Calculated properties

Formula, Symmetry, Functional, E_form [eV atom⁻¹]
lithium aluminum telluride, "P3m1, trigonal", PBEsol, -0.6
ScPd5As, "P4/mmm, tetragonal", PBEsol, -0.7
V6N, "P-31m, trigonal", r2SCAN, -0.3
L12 VCo3, -, r2SCAN, 0.0